Q: What does HISS give for Pb2SnZnSe4 in Pm (fixed Pb2SnZnS4 cell)?
A: The calculated band gap is 1.14 eV.

Q: What does HSE06 give for beta-cristobalite SiO2 in I-42d?
A: The calculated band gap is 7.71 eV.
When SiO2 (phase not stated) is measured, the band gap is 9.2 eV.

Q: What does HSE06 give for SrCu2O2 in I41/amd?
A: The calculated band gap is 3.23 eV.
Measurements on SrCu2O2 (I41/amd) find a band gap of 3.2 eV (p-type).

Q: What does HSE06 give for B7P2Bi3Sb2 in R3m?
A: The calculated band gap is 0.70 eV.

Task: estimate the rev-vdW-DF2 result for Ti2MoNbRu4 in P4/mmm.
Answer: calculated band gap 0.00 eV

Q: What does PBEsol+D3(BJ) give for K4SiCN4 in C2/m?
A: The calculated band gap is 1.20 eV.

Q: What does rVV10 give for LaHBrI in P63mc?
A: The calculated band gap is 3.08 eV.

Q: What does HSE06 give for Ir2PtCu2Al3 in Cmm2?
A: The calculated band gap is 0.00 eV.

Task: estimate the HSE06 result for CoIr3Sb4Te4 in R3 (+2.4% biaxial strain parallel to (0001)).
Answer: calculated band gap 1.10 eV

Q: What does PBEsol give for Sc2Cd in Cmcm (on the lattice of Sc2Zn)?
A: The calculated band gap is 0.00 eV.

Task: estimate the r2SCAN result for K2Sn2Se5O in P1.
Answer: calculated band gap 1.71 eV

Task: estimate the HSE06 result for Zn2Ga2O5 in R3m.
Answer: calculated band gap 3.01 eV

Task: estimate the r²SCAN+rVV10 result for GeS2O8 in C2/m.
Answer: calculated band gap 4.46 eV

Task: estimate the HSE06 result for ScZrV2Sb2 in I4mm.
Answer: calculated band gap 0.00 eV

Q: What does r2SCAN give for Hf5Pt3 in P-4m2 (+3% uniaxial deformation along [001])?
A: The calculated band gap is 0.00 eV.

Task: estimate the TASK result for H3F2 in P1 (pressure: 6 GPa).
Answer: calculated band gap 12.32 eV

Task: estimate the HSE06 result for Sc2InAlN4 in P3m1.
Answer: calculated band gap 2.77 eV

Q: What does GAM give for TiCuAl2 in Imm2 (fixed CoCuAl2 cell) (remark: doubtful: it relaxed to a cell whose proportions differ from the given one's by over 8%)?
A: The calculated band gap is 0.00 eV.

Q: What does HISS give for BaMg3La2 in P4/mmm?
A: The calculated band gap is 0.00 eV.

Q: What does HSE06 give for AlBNP in Pmm2?
A: The calculated band gap is 0.00 eV.

Task: estimate the LDA result for LaScSe2O2 in Aea2.
Answer: calculated band gap 0.37 eV

Q: What does HISS give for YAgSe2 in P3m1?
A: The calculated band gap is 3.06 eV.

Task: estimate the DD-r²SCANH result for Hf3TiRh4P4 in P-43m.
Answer: calculated band gap 1.75 eV

Q: What does PBEsol give for Sc3Rh2Zn in P4/mmm?
A: The calculated band gap is 0.00 eV.